Simulation summary

MACE-MPA-0 (machine-learned potential) gives Cl substituting for Ge (site 2 of 2) in 4H-Ge in P63/mmc (1 in 72) a substitution energy of 1.21 eV.
PET-MAD-S 1.6 (machine-learned potential) gives F_B in B1 W1 in C2/c, #15 (1 in 14) a substitution energy of 1.72 eV.
DFT (PBEsol) predicts that Cd substituting for Mo in MoAl5 in R-3c (1 in 8) has a substitution energy of 3.20 eV.
DFT (r2SCAN) gives Na_Mo (site 1 of 2) in Mo1 N1 in P31c, #159 (1 in 16) a substitution energy of 1.02 eV.
hybrid DFT (HSE06) predicts that Ga_C (site 1 of 3) in B4 C1 in Cm, #8 (1 in 12) (remark: doubtful: it includes the strain energy of another functional's geometry) has a substitution energy of 4.32 eV.
hybrid DFT (HSE06) predicts that P_Al in Rh2O3(II)-type Al2O3 (1 in 16) has a substitution energy of 6.45 eV.
r2SCAN+rVV10 predicts that Cd substituting for Mg (site 2 of 3) in CaMg5Pt6 in Cmmm (1 in 15) (remark: doubtful: it includes the strain energy of another functional's geometry) has a substitution energy of 0.70 eV.
mBEEF gives Ga_Ge in Ge1 Ir1 Ti1 in P-6m2, #187 (1 in 12) (remark: doubtful: it includes the strain energy of another functional's geometry) a substitution energy of 0.04 eV.